A neutral Pt vacancy in a sheet of HfPtSe2Te2 (36-atom cell, from the pure elements) was studied in GGA-PBE (remark: doubtful: it includes the strain energy of another functional's geometry), where its ΔEf equals 1.9 eV.
As15Te in P1, No. 1 (middle pair) was studied in PBEsol+D3(BJ) (remark: doubtful: it includes the strain energy of another functional's geometry), where its energy of the pair relative to the two isolated defects equals -0.093 eV.
A germanium-for-phosphorus substitution (Ge_P) in Al2NP in R3m, No. 160 (sublattice concentration 1/7) was studied in r²SCAN (remark: doubtful: it includes the strain energy of another functional's geometry), where its energy of substitution equals 2.8 eV.
The (100) surface plane of InAgTe2 (indium silver telluride) in P-421m, No. 113 (14.7 Å thin film) was studied in r²SCAN, where its ionization energy equals 5.4 eV.
Within PET-OMat-S (machine-learned potential), a (010)-oriented intermetallic MoFe surface in Cmme, No. 67 (8.3 Å thin film) is found to have a surface energy γ of 2.5 J m-2.
A (001) film of intermetallic Au2Al (around 9 Å in thickness) was studied in r2SCAN+SOC, where its E_vac − EF equals 4.8 eV.
Within HSE, a (0001)-oriented 4H-Ge surface in P63/mmc, No. 194 (13.2-Å-thick slab passivated with hydrogen) is found to have a calculated Eg^dir of 0.926 eV.
a (001)-oriented rock-salt ZrN surface in Fm-3m, No. 225 (6.8 Å thin film) was studied in r2SCAN+rVV10, where its N(E) within ~0.2 eV of EF equals 0.329 states/eV per atom.
Within PET-OMat-S (machine-learned potential), the (11-20) surface of SrPtZnGa in R3m (8.7 Å film) is found to have a surface energy γ of 0.7 J m-2.
Within PET-OMat-S (machine-learned potential), a (010)-oriented intermetallic TaAl surface in Cmmm, No. 65 (10.5 Å thin film) is found to have a surface energy γ of 1.9 J m-2.
Within GGA-PBEsol, a (010)-oriented FeGeSi surface in Ima2, No. 46 (8.5 Å thin film) is found to have a mean NN distance of 2.350 angstrom, a slab thickness between the outermost nuclei of 7.578 angstrom and a minimum distance between any two atoms of 2.273 angstrom.
A silicon-for-aluminum substitution (Si_Al) in B2 IrAl in Pm-3m, No. 221 (sublattice concentration 1/16) was studied in r²SCAN, where its unit cell dimension a equals 2.993 angstrom, its average bond length at the dopant site (8 nearest neighbors) equals 2.551 angstrom and its lattice volume change on a per-atom basis equals -0.173 %.
a (10-10)-oriented wurtzite AlN surface in P63mc, No. 186 (8.1 Å thin film) was studied in GGA-PBEsol, where its ionization energy equals 5.7 eV. When AlN (P63mc) is measured, the ionisation energy is 9.5 eV (air-exposed epitaxial film, unchanged after sputter and anneal, synchrotron ARUPS).
Within r2SCAN+D3(BJ), a sheet of Sb2Te3 in R-3m, No. 166 (N = 2 layers) is found to have an ionization energy of 4.7 eV.
The (100) surface of RuNiSi2 in Pmn21 (7.5 Å film) was studied in GGA-PBEsol, where its surface energy γ equals 2.3 J m-2.
ZnPtAs2 (zinc platinum arsenide) in R3m, No. 160 was studied in GGA-PBE, where its unit cell dimension a equals 4.084 angstrom, its c-axis lattice parameter equals 18.80 angstrom, its ρ_calc equals 7.527 g/cm³, its mean NN distance equals 2.427 angstrom and its minimum distance between any two atoms equals 2.414 angstrom.